Computed values

1. Si [Fd-3m], interstitial Si at the 90° Shockley partial, Burgers vector 1/6⟨112⟩, line along ⟨110⟩, glide plane (111), core structure: glide set, with the double-period reconstruction, one defect per 15.4 Å of line: r²SCAN (remark: this method missed its lab check) dislocation binding energy for a Fermi level 0.07 eV above the valence band maximum, positive if attractive 1.65 eV, dislocation binding energy for a Fermi level 0.59 eV above the valence band maximum, positive if attractive 2.24 eV
2. SiC [P63mc], interstitial C at the Si core of the basal 90° Shockley partial, 4H polytype, Burgers vector 1/3⟨1-100⟩, line along ⟨11-20⟩, glide plane (0001), core structure: glide set, with the double-period reconstruction, one defect per 12.3 Å of line: dielectric-dependent r2SCAN hybrid on r2SCAN geometries (remark: the same calculation in r2SCAN missed its lab check in Si; the core shifts or is rebuilt, so it depends on the defects' spacing) Eb to the dislocation (q = 0, Eb > 0 attractive) 3.63 eV
3. GaN [P6₃mc, #186], Ni replacing Ga at a mixed edge–screw threading dislocation with an a+c Burgers vector, Burgers vector 1/3⟨11-23⟩, line along [0001], glide plane (1-100), lowest core structure found, one defect per 10.4 Å of line: r²SCAN (remark: this method missed its lab check in Si; may not be converged with the cell's size; the clean core glided as it trapped holes) dislocation binding energy for a Fermi level 0.5 eV above the valence band maximum, positive if attractive 1.51 eV, dislocation binding energy for a Fermi level 1.99 eV above the valence band maximum, positive if attractive 1.56 eV
4. Mo [Im3̄m, #229], In solute substituting for Mo at the edge dislocation with Burgers vector 1/2⟨111⟩, Burgers vector 1/2⟨111⟩, line along ⟨112⟩, glide plane (110), one defect per 7.7 Å of line: RPBE on PBEsol geometries (remark: the same calculation in r2SCAN missed its lab check in other metals) Eb to the dislocation, positive if attractive 1.12 eV
5. Co [P63/mmc], Ge on Co's site at the basal ⟨a⟩ edge dislocation, Burgers vector 1/3⟨11-20⟩, line along ⟨1-100⟩, glide plane (0001), one defect per 8.7 Å of line: r2SCAN on RPBE geometries (remark: this method missed its lab check in other metals; this method wrongly puts fcc cobalt below hcp) Eb to the dislocation, positive if attractive -0.10 eV
6. Ge [Fd3̄m, #227], Co_Ge at the 30° Shockley partial, Burgers vector 1/6⟨112⟩, line along ⟨110⟩, glide plane (111), core structure: glide set, with its core atoms paired along the line, one defect per 16.1 Å of line: HSE06 on r2SCAN geometries (remark: the same calculation in r2SCAN missed its lab check in Si; an electronic state is unsure) defect–dislocation binding energy at midgap EF, q = -1 at the core and q = -2 in the bulk, positive for attraction 0.68 eV, Eb to the dislocation (q = -1, Eb > 0 attractive) 0.81 eV
7. Ir [Fm3̄m, #225], W solute substituting for Ir at the edge dislocation with Burgers vector 1/2⟨110⟩, Burgers vector 1/2⟨110⟩, line along ⟨112⟩, glide plane (111), one defect per 9.4 Å of line: GGA-PBEsol (remark: the same calculation in r2SCAN missed its lab check in other metals) Eb to the dislocation, positive if attractive 0.41 eV
8. GaAs [F4̄3m, #216], As-on-Ga substitution in the As core of the 30° partial dislocation (Shockley type), Burgers vector 1/6⟨112⟩, line along ⟨110⟩, glide plane (111), core structure: glide set, with its core atoms paired along the line, one defect per 16.0 Å of line: r²SCAN (remark: this method missed its lab check in Si) defect–dislocation binding energy at midgap EF, q = 0 at the core and q = +1 in the bulk, positive for attraction 0.84 eV, Eb to the dislocation (q = 0, Eb > 0 attractive) 0.97 eV